Q: What does PBEsol on r2SCAN+rVV10 geometries give for Al-substituted BaTiO3 perovskite (2 Al replacing Ti, 1 O vacancy, 8-f.u. cell) (lowest-energy config. found, stress = 0, SG P4mm, pseudocubic a ≤ b ≤ c) (remark: this method missed its lab check)?
A: The a-axis high-frequency permittivity ε_∞ is 5.73, the b-axis optical permittivity is 5.73 and the optical dielectric constant along the c axis is 5.23.

Q: What does HISS give for a self-trapped-hole peroxide center with net charge +2 in amorphous In-Ga mixed oxide ([In]:[Ga] = 1:2) (located within a few Å of an O atom contributing to the VBM, whose bonds to Ga were originally 1.84, 1.87 and 1.89 Å long) (remark: a learned potential made the glass; not checked against measurements, and a related check on crystals missed; one site in one model)?
A: The (2+/0) charge transition level below the CBM is 2.43 eV and the (2+/0) charge transition level above the VBM is 1.57 eV.

Task: estimate the HSE06 result for interstitial O in amorphous In-Zn oxide (In:Zn = 1:1) (at a site where it rests at charge 0 as a peroxide ion, with O bonded to Zn at 2.08 Å, In at 2.18 Å, and O bonded to Zn at 1.96 Å, In at 2.19 Å, Zn at 2.36 Å) (remark: a learned potential made the glass; not checked against measurements, and a related check on crystals missed; one site in one model).
Answer: (0/2−) charge transition level above the VBM 1.43 eV

Task: estimate the ωB97M-V//ωB97X-D3(BJ) result for the gas-phase dissociative electron attachment e⁻ + RhCp(CO)(CNMe) → Rh(CO)(CNMe) + Cp⁻ (CNMe: methyl isocyanide) (remark: not checked against measurements).
Answer: thermodynamic threshold energy at 0 K 1.60 eV